According to r2SCAN meta-GGA, the basal 30° Shockley partial in GaN (space group P63mc) (Burgers vector 1/3⟨1-100⟩, line along ⟨11-20⟩, glide plane (0001), core structure: Ga core: glide set, with its core atoms paired along the line; N core: glide set, unreconstructed, dipole array with cores 15 Å apart) (remark: not checked against measurements; the cell has little or no gap, so it may not be converged) has a dislocation core energy per unit length (core radius r_c = b), average of the Ga and N cores of 0.426 eV/Å and a total energy per unit length of dislocation line, E_core + E_el + E_SF, Ga/N core average of 0.793 eV/Å.